Computed values

According to hybrid DFT (HSE06), monoclinic Tl2H4AsPO8 (C2) (same cell size and shape as Cs2H4AsPO8) has a calculated smallest direct gap of 5.800 eV.
According to DFT (PBEsol), orthorhombic TiVO4 (Pmc2_1) ((001) biaxial strain, ε = -0.75%) has a longest distance from V to its first shell of neighbours of 1.924 Å and a strain normal to the (001) plane of -0.148 %.